{"compound": "Ru2Al3", "space_group": "I4/mmm", "system": "F at a vacancy of Ru near Ru on Al's site, replacing one 2a Al atom", "method": "r2SCAN", "remark": "not checked against measurements", "formation energy relative to that of off-center F on Al's site, at the 2a Al site [eV]": -1.78}